Calculated properties

NiGe₈Si₅₆ (space group No. 215), treated as non-magnetic / r2SCAN / E_f: 0.02 eV atom⁻¹
La4Ru (space group Pnma) / r²SCAN+rVV10 / E_f: -0.14 eV atom⁻¹
defect chalcopyrite zinc gallium telluride (space group No. 82) / HSE06+D3 / E_f: -0.44 eV atom⁻¹
YNi2Si (space group Pnma) / PBEsol / E_f: -0.77 eV atom⁻¹
Hf2ZrGe2 (space group P4/mbm) / r2SCAN / E_f: -0.79 eV atom⁻¹
PbNi(BO₃)₂ (space group No. 148) / r²SCAN+U+rVV10 / E_f: -1.93 eV atom⁻¹
Mg2CdO3 (space group Cmc21) / HSE06 / E_f: -2.15 eV atom⁻¹
anti-ThCr2Si2-type La₂BiO₂ / r²SCAN+rVV10 / E_f: -2.96 eV atom⁻¹
Ta₆CN₂ (space group No. 162) / r2SCAN / E_f: -0.91 eV atom⁻¹
Nb₁₂Fe₁₂GeSi₂₃ (space group No. 6), treated as non-magnetic / r2SCAN / E_f: -0.46 eV atom⁻¹
Ti15VS32 (space group R-3m) / r²SCANh / E_f: -1.49 eV atom⁻¹
TlY₁₇Ir₆O₃₆ (space group No. 1) / r2SCAN / E_f: -2.92 eV atom⁻¹
Ho₃GaO₆ (space group No. 36) / r2SCAN / E_f: -3.48 eV atom⁻¹
CuInSnS₄ (space group No. 91) / r²SCAN+rVV10 / E_f: -0.62 eV atom⁻¹
Mg₃WO₆ (space group No. 14) / r2SCAN / E_f: -2.72 eV atom⁻¹
La2ZnPdO6 (space group P21/c) / HSE06 / E_f: -2.24 eV atom⁻¹